First-principles data

Task: estimate the r²SCAN result for the monoclinic SrCu2O2(001) surface (C2/m).
Answer: γ_surf 0.5 J m-2

Task: estimate the r²SCAN result for the monoclinic LaPtAuSn2(10-1) surface (P21/m) (remark: perhaps lowered by a distortion).
Answer: γ_surf 1.0 J m-2

Task: estimate the r²SCAN result for the orthorhombic Na3MnO4(010) surface (Pmn21).
Answer: γ_surf 0.4 J m-2

Q: What does r²SCAN give for the (211) surface of Au4HgSb12 (Im-3)?
A: The γ_surf is 0.4 J m-2.